r2SCAN+D3(BJ) run on trigonal Mg2Al2S2Se3 (No. 164), freestanding sheet, 2 layers finished: ionization energy = 5.05 eV